Simulation summary

Re at the Σ7 (321)/[-111] symmetric tilt GB in bcc Mo, one solute atom per 0.93 nm² by RPBE (remark: only its sign in r2SCAN was checked against measurements) -> Rice-Wang embrittlement energy per solute atom, signed negative for embrittlers and positive for cohesion enhancers, solute at its lowest-energy site on either fracture surface 0.22 eV
C at the Σ13 (431)[-111] symmetric tilt grain boundary in fcc Cu, one solute atom per 0.98 nm² by DFT-PBEsol (remark: only its sign in r2SCAN was checked against measurements) -> free-surface minus interface segregation energy per solute atom (Rice-Wang, negative = embrittling), with the solute at its as-cleaved surface site 0.40 eV
W at the (11-22)[1-100] symmetric tilt grain boundary in hcp Ru, one solute atom per 0.95 nm² by RPBE (remark: only its sign in r2SCAN was checked against measurements) -> Rice-Wang embrittlement energy per solute atom, signed negative for embrittlers and positive for cohesion enhancers, solute at its lowest-energy site on either fracture surface -0.14 eV